- bixbyite In2O3 in Ia-3, Mn on In's site, charge 0, spin 2, on the In site with 6 O at a mean 2.19 Å, about C2 symmetry, nucleus: Mn with 6 O at 1.93 to 2.30 Å, part of the defect and with the most spin: HSE06 (remark: not checked against measurements) C$_{Q}$(⁵⁵Mn) 20.4 MHz, asymmetry parameter η 0.87
- c-Si, Mn interstitial, charge +2, spin 5/2, about Td symmetry, nucleus: Mn with 10 Si at 2.48 to 2.77 Å, part of the defect and with the most spin: HSE06 (remark: not checked against measurements) C$_{Q}$(⁵⁵Mn) 0.00 MHz
- InGaZnO$_{4}$ in P2/m, substitutional Mn impurity at the Ga site, Ga and Zn ordered in rows, charge +1, spin 3/2, about Cs symmetry, nucleus: Mn with 5 O at 1.78 to 2.02 Å, part of the defect and with the most spin: r2SCAN on HSE06 geometries (remark: not checked against measurements) C$_{Q}$(⁵⁵Mn) 36.2 MHz